First-principles data

Task: estimate the r2SCAN meta-GGA result for Au2GeSe3 in Cc, #9.
Answer: volume per atom 25.8 Å³/atom

Task: estimate the MACE-MPA-0 (machine-learned potential) result for GeMnRhRu in F-43m, #216 (remark: without LO-TO splitting).
Answer: highest optical phonon frequency at Γ 232 cm^-1